Computed values

Formula; Symmetry; Case; Theory; Remark; Surface energy γ [J m⁻²]
hexagonal intermetallic Ca₃PtAl₃Sn₂(101̄0) slab; P6̄2m, No. 189; 12.5 Å thick film; HISS+SOC; doubtful: it includes the strain energy of another functional's geometry; 0.91
Sn3Sb2As; I4/mmm; (001) surface, 17.9 Å film; r2SCAN+SOC; doubtful: it includes the strain energy of another functional's geometry; 0.27
orthorhombic intermetallic NbPt₂(110) slab; Immm, No. 71; 11.4 Å thick film; r2SCAN+SOC; doubtful: it includes the strain energy of another functional's geometry; 2.02
cubic intermetallic ZrRhCuIn(110) slab; F4̄3m, No. 216; 9.1 Å thick film; r2SCAN meta-GGA; -; 1.53
HfNb2VN4; P3m1; (11-20) surface, 7.4 Å film; DFT (PBEsol); -; 2.70
orthorhombic intermetallic AuSn(100) slab; Pnma, No. 62; 17.3 Å thick film; HSE06 hybrid DFT; doubtful: it includes the strain energy of another functional's geometry; 0.68
LiAuS2; C2/m; (100) surface, 10.1 Å film; BLYP; doubtful: it includes the strain energy of another functional's geometry; 0.03
Tl2ZrSe3; P21/m; (010) surface, 4.0 Å film; HSE06 hybrid DFT; -; 0.21
Ti5S4; I4/m; (110) surface, 19.7 Å film; DFT (PBEsol); -; 0.74
rhombohedral yttrium nitride Y₄N₃(112̄0) slab; R3̄m, No. 166; 3.5 Å thick film; DFT (PBEsol); -; 1.24
cubic intermetallic TaW₂Mo(110) slab; Fm3̄m, No. 225; 4.5 Å thick film; SOGGA; doubtful: it includes the strain energy of another functional's geometry; 3.38
monoclinic intermetallic RuCo₂Ni₃Al₆(100) slab; P2/m, No. 10; 12.1 Å thick film; HSE06 hybrid DFT; doubtful: it includes the strain energy of another functional's geometry; 1.95
rhombohedral intermetallic Mg₂YPd₄Al(112̄0) slab; R3̄m, No. 166; 4.5 Å thick film; DFT (PBEsol); -; 1.21
tetragonal intermetallic MnFeAl(100) slab; P4/nmm, No. 129; 11.2 Å thick film; DFT (PBEsol); -; 2.70
tetragonal LaRu₂GeP(100) slab; I4mm, No. 107; 4.1 Å thick film; DFT (PBEsol); -; 1.92
tetragonal Cd₃Zn₂SeTe₄(100) slab; I4̄m2, No. 119; 4.4 Å thick film; r2SCAN meta-GGA; -; 0.24
Mn3Co4Ga; I4/mmm; (100) surface, 7.9 Å film; r2SCAN meta-GGA; -; 2.20
rhombohedral intermetallic Co₂PtNi₂(101̄1) slab; R3̄m, No. 166; 6.7 Å thick film; DFT (PBEsol); -; 2.42
cubic iridium bismuth selenide IrBiSe(001) slab; P2₁3, No. 198; 12.6 Å thick film; DFT-LDA; doubtful: it includes the strain energy of another functional's geometry; 1.17
tetragonal intermetallic HfTi₂Ga₂(100) slab; P4/mbm, No. 127; 3.6 Å thick film; SG4; doubtful: it includes the strain energy of another functional's geometry; 2.31
hexagonal intermetallic PdSn(112̄0) slab; P6₃/mmc, No. 194; 8.1 Å thick film; SevenNet-l3i5 (machine-learned potential); -; 0.69
chalcopyrite cadmium silicon diphosphide(110) slab; -; 18.0 Å thick film; PET-OMAD-S (machine-learned potential); -; 0.81
tetragonal intermetallic Ag₄Cu(100) slab; P4/nmm, No. 129; 4.3 Å thick film; r2SCAN meta-GGA; doubtful: the cell's symmetry or starting geometry may have kept it from a lower structure; 1.17
tetragonal lanthanum platinum zinc silicide LaPt₂ZnSi(100) slab; P4/nmm, No. 129; 4.2 Å thick film; PET-MAD-S 1.6 (machine-learned potential); -; 1.19
trigonal intermetallic Mg₆PtAg₂(101̄0) slab; P3̄m1, No. 164; 12.2 Å thick film; DFT (PBEsol); -; 0.96
SmOBr; P4/nmm; (100) surface, 5.8 Å film; DFT (PBEsol); -; 0.82
orthorhombic intermetallic RuIrCo₃(010) slab; Imm2, No. 44; 3.5 Å thick film; HSE06 hybrid DFT; doubtful: it includes the strain energy of another functional's geometry; 2.06
hexagonal Ca₃SeC₃(112̄0) slab; P6̄m2, No. 187; 6.1 Å thick film; DFT-LDA; doubtful: it includes the strain energy of another functional's geometry; 1.08
hexagonal francium tin arsenide FrSnAs(101̄0) slab; P6₃mc, No. 186; 11.0 Å thick film; HISS+SOC; doubtful: it includes the strain energy of another functional's geometry; 0.46
cubic intermetallic CaYAuAg(110) slab; F4̄3m, No. 216; 10.1 Å thick film; PET-OMat-S (machine-learned potential); -; 0.64
tetragonal intermetallic LaYAl₂(110) slab; P4/mmm, No. 123; 10.3 Å thick film; DFT-LDA; doubtful: it includes the strain energy of another functional's geometry; 1.19
Mn2AlSi; P4/mmm; (110) surface, 6.1 Å film; DFT (PBEsol); -; 2.04